Calculated properties

Ni2Al3 (P-3m1), W migration by the vacancy mechanism, on Ni's site, paired with a vacancy of Ni, rich limits set by the pure elements or spontaneous vacancies, ignoring other compounds; PBEsol on r2SCAN geometries (remark: the same calculation in r2SCAN missed its lab check; an upper bound; diffusion in real samples may be far faster); activation energy of diffusion with equilibrium vacancies (Ni-rich) 3.62 eV; activation energy of diffusion with equilibrium vacancies (Al-rich) 2.07 eV
GaN (P63mc), ordered alloy with Sc on 1 of 4 Ga sites, wurtzite structure, neutral Ga3ScN4 cell of symmetry P3m1, Sc fills whole (0001) planes, in shear on (10-10) along [-12-10], other stresses relaxed; r2SCAN (remark: a metastable form, as the cell has a lower one with no load); strain normal to the plane (at 1.4% shear strain) 0.0 %; strain normal to the plane (at 3.5% shear strain) 0.1 %; strain normal to the plane (at 7% shear strain) 0.5 %; strain normal to the plane (at 10.5% shear strain) 0.9 %; strain normal to the plane (at 14% shear strain) 1.6 %; strain normal to the plane (at 17.5% shear strain) 2.3 %
monoclinic P21/c HfO2 with 6.25% cation-site Ho doping and 1.56% of O sites vacant for charge compensation, stress-free, one quasi-random Hf30Ho2O63 cell; HSE06; mean static permittivity (at fixed strain) 16.8; lowest principal static permittivity (at fixed strain) 14.5; middle principal static permittivity (at fixed strain) 17.1; highest principal static permittivity (at fixed strain) 18.7
vitreous Si2N2O, reaction Si-O + CH3OH → Si-OCH3 + H-O of one molecule with one Si-O bond, at one 1.64 Å bond picked as typical, with the attacked Si bonded to 1 O and 3 N, and the leaving O to 2 Si at an angle of 114° to the bond; r2SCAN+rVV10 (remark: a learned potential made the glass; the attacked bond doesn't fully break; a higher saddle may lie on the way); zero-point correction to the transition-state energy (relative to the free gas and the empty glass) 0.05 eV
hydroxylated wurtzite ZnO(0001), with 5.6 bridging OH per nm², surface O atom (bonded to H and Zn; accepting an H bond from O; 0.6 Å above the adsorbate-free surface's top heavy atom) beside intact adsorbed SiMe3(NMe2), coverage 0.92 per nm²; r2SCAN ΔSCF on r2SCAN+rVV10 geometries (remark: its lab check passed, but had no case like this; the slab has an unscreened polarization field; a bond of the surface opens); final-state (screening) part of the O 1s shift (relative to the substrate's own line) 1.12 eV
2H-molybdenum disulfide (P6_3/mmc), selenium-rhenium pair (SeS–ReMo), 2H polytype, at the measured lattice, charge +1, atom: Se with 1 Re at 2.50 Å, 2 Mo at 2.52 Å and 7 S at 3.16 to 3.22 Å, part of the defect; PBEsol ΔSCF on r2SCAN geometries (remark: such values missed their lab check, which had only other elements); core-level Se 3d binding-energy shift (relative to Se on S's site at charge 0) 0.64 eV
a-HfO2/1L-WS2 heterostructure, O atom (bonded to 4 Hf at 2.06 to 2.44 Å; 4.2 Å from the defect's centre; 4.1 Å into the amorphous HfO2 from the other interface) at an O vacancy (charge +2; 6.2 Å into the amorphous HfO2 from the interface) in a stack; HSE06 ΔSCF on HSE06+D3(BJ) geometries (remark: atoms' shifts narrowly missed their lab check; one small model of the interface; includes a wider rearrangement of the stack); core-level O 1s binding-energy shift (relative to the mean line inside the amorphous HfO2 without the defect) 0.67 eV
Pt(111), with a quarter layer of O in fcc hollows (2×2), recoil ejection of O from the surface, kick along the outward normal to the O atom, which has 3 O-Pt bonds to the surface and is outermost, 1.07 nm² cell at 0 K, one trajectory after a recoil of 4.428 eV; r2SCAN molecular dynamics; greatest force pulling the O back 4.18 eV/Å; rise of the O at the greatest force 0.71 Å; angle of its flight from the normal (as the O comes clear) 5 degrees; kinetic energy of its lateral motion (as the O comes clear) 0.00 eV; kinetic energy of the slab (as the O comes clear) 0.28 eV; largest displacement in the slab (as the O comes clear) 0.14 Å
Ta(CH3OH)(CH3O)3(NH2)* → Ta(CH3O)3(NH2)* + CH3OH* on the N-terminated ε-TaN(10-11) surface; rev-vdW-DF2 (remark: this method puts whole depositions too far uphill); reaction energy (each species adsorbed separately) -0.86 eV
bare a-Al2O3 surface, surface Al atom (bonded to 3 O, and to C of the adsorbate; 0.1 Å below the adsorbate-free surface's top heavy atom) beside intact adsorbed GaMe3, coverage 0.90 per nm²; r2SCAN ΔSCF on r2SCAN+rVV10 geometries (remark: its lab check passed, but had no case like this; one small patch, and a learned potential made the glass; partly dissociated, with a bond stretched by over 18%; its calibration, in a metal, may not carry over; at best metastable, as a reacted form is lower); core-level Al 2p3/2 binding energy (from the vacuum level of the adsorbate-free surface, calibrated to one measured line) 79.26 eV
Si dangling bond (Ge, O, Si back bonds) near the interface in HfO2/SiO2/Si0.5Ge0.5(001) strained to match Si, 0.7 Å into the Si0.5Ge0.5 from interface 1, the upper (001) face of Si0.5Ge0.5 against SiO2, total charge 0, reaction: among the atoms of Si• + H2S, a step that breaks Ge-Si, Hf-S and S-H and forms Si-H and Si-S; r2SCAN+rVV10 + transition-state theory with a kT/h prefactor (remark: one path at one site in one model; a more direct path may be much lower; not checked against measurements); log10 of the zero-point-corrected forward rate per second (at 125 °C) -9.7; log10 of the zero-point-corrected forward rate per second (at 400 °C) -0.2; log10 of the zero-point-corrected reverse rate per second (at 125 °C) -9.2; log10 of the zero-point-corrected reverse rate per second (at 400 °C) 0.1
amorphous In-Ga-Zn-O (In:Ga:Zn = 5:1:3), Zn atom (bonded to 4 O at 1.90 to 2.09 Å), defect-free, quenched sample 6; LAK on r2SCAN geometries (remark: such values missed their lab check; a learned potential made the glass); quadrupole coupling C_Q of ⁶⁷Zn 27.6 MHz
periclase (magnesium oxide), platinum-for-magnesium substitution (PtMg), net spin 0 μB at charge +2 and 1 μB at charge +1; HISS; mass-weighted displacement ΔQ between the charge states (+2/+1) 1.67 amu^½ Å; largest displacement of an atom between the charge states (+2/+1) 0.24 Å
clean (001) face of HfO2 in the monoclinic phase, C atom (in C4H10AlO; bonded to 3 H and C; one of 2 alike) of reacted AlMe2(OiPr) (split into C4H10AlO (on Hf and O) and CH3 (on Hf)), coverage 0.95 per nm²; PBEsol ΔSCF on r2SCAN+rVV10 geometries (remark: its lab check passed, but had no case like this; the surface is metastable, as it has a lower form; other products may be lower); core-level C 1s binding energy (from the vacuum level of the adsorbate-free surface, calibrated to one measured line) 290.30 eV
F⁻-induced scission of the Sn–O bond of Sn(OH)3-OSi(OH)3 (a model cluster for Sn silicate) in water, 3 further explicit waters, etchant at 1 mol/L, a path on which the metal first binds the new group; LC-ωPBE-D3(BJ)/SMD//B3LYP-D4 (remark: this method missed its lab check; includes the metal's uptake of water; the metal may hold too few waters; forms with a further bridge, which can be much lower, were left out); Gibbs energy of the product complex relative to the separated reactants (25 °C) -47.6 kJ/mol
zircon-type ZrSiO4, silicon–oxygen divacancy (VSi–VO), charge -1, spin 1/2, about C1 symmetry, nucleus: Zr with 8 O at 2.07 to 2.28 Å, 2.07 Å from the atom with the most spin; HSE06 (remark: this charge is never the stable one); net f spin on the atom (in its PAW sphere) 0.001 electrons
the product complex of the gas-phase abstraction Nb(CH3)3Cl2 + OH → Nb(CH2)(CH3)2Cl2 + H2O, doublet; ωB97M-V//ωB97X-D3(BJ) (remark: not checked against measurements); enthalpy at 298 K relative to the separated reactants -100.1 kJ/mol
amorphous In-Ga oxide (In:Ga = 1:1), Ga atom (bonded to 4 O; 3.66 Å from the defect) at an O vacancy holding one H (charge +1; as H on metal; the missing O was bonded to 3 Ga; nearest metals Ga at 1.7 Å, Ga at 2.0 Å, Ga at 2.3 Å, Ga at 3.3 Å and In at 3.5 Å); LAK on r2SCAN geometries (remark: such values missed their lab check; a learned potential made the glass); quadrupole coupling C_Q of ⁷¹Ga 13.1 MHz
In-Zn-O in the amorphous phase (In:Zn at. ratio 1:3), In atom (neighbours O at 2.07, 2.10, 2.17 and 2.21 Å; H at 1.82 Å; nearest metal Zn at 3.13 Å; 1.82 Å from the defect) at an O vacancy holding two H (charge 0; as two H on metals; the missing O was bonded to 1 In and 3 Zn; nearest metals In at 2.0 Å, Zn at 2.1 Å, Zn at 2.1 Å, Zn at 2.3 Å and In at 3.3 Å); HSE06 ΔSCF on r2SCAN geometries (remark: not checked against measurements; a learned potential made the glass); core-level In 3d binding-energy shift (relative to its element's mean in the defect-free film) -0.09 eV
α-Ga2O3 (R-3c) doped with H on 4.17% of the O sites (2.6×10²¹ cm⁻³), periodic array of neutral dopants, at the undoped r2SCAN lattice, no spin-orbit coupling; TASK on r2SCAN geometries (remark: not checked against measurements; its carriers are neither clearly free nor bound); calculated change in the band gap on doping (between the host-like band edges) 0.331 eV
adsorbate-free GaP(110), etch step (*P)2(*PH)GaF → the surface without it + GaF(g) (GaF leaving; once the site has reacted with 1 HF), 1.25 nm² cell; HSE06-D3(BJ)//r2SCAN+rVV10 (remark: not checked against measurements; it's only for a move to another site); reaction energy (to the adsorbed products, before desorption) 2.03 eV
amorphous In-Ga-Zn-O (In:Ga:Zn = 10:1:1), O atom (bonded to 2 In and 1 Ga; to 3 In and 1 Ga without the defect; 2.56 Å from the defect) at an O vacancy holding one H (charge +1; as H on metal; the missing O was bonded to 4 In; nearest metals In at 2.0 Å, In at 2.5 Å, In at 2.6 Å, In at 3.4 Å and In at 4.2 Å); LAK on r2SCAN geometries (remark: such values missed their lab check; a learned potential made the glass); quadrupole coupling C_Q of ¹⁷O 2.91 MHz
cubic yttrium oxide (Ia-3), copper-for-yttrium substitution (CuY), charge -1, spin 1/2, on the Y site with 6 O at a mean 2.28 Å, about C1 symmetry, nucleus: Cu with 4 O at 1.96 to 2.13 Å, part of the defect and with the most spin; r2SCAN on HSE06 geometries (remark: not checked against measurements); quadrupole coupling eQVzz/h of ⁶³Cu 68.2 MHz
a Ge dangling bond (backed by three Ge) near the interface of SiO2 on Ge(001), 1.0 Å into the Ge from interface 2; r2SCAN (remark: one site in one model; one charge is only metastable; the same calculation in HSE06 failed its lab check on Si and SiC); transition level above valence band of Ge (0/-1) -0.26 eV